Simulation summary

* cubic BN, defect pair of a C dopant on a B site and a C dopant on a B site, charge -1, spin 1/2, about C1 symmetry: r²SCAN on HSE06 geometries (remark: this charge is never the stable one) total boron spin population 0.12 electrons, total carbon spin population 0.52 electrons, total nitrogen spin population 0.36 electrons